We ran HSE06 (relaxed in HSE06) on oxygen interstitial (O_i) in amorphous Ga₂O₃ (remark: a learned potential made the glass; not checked against measurements; it may sooner change its charge at most sites; a lower hop is often missed) and found that its standard deviation over sites of the lowest single-hop barrier (charge 0, the O-O bond passes to another pair of O) is 0.24 eV.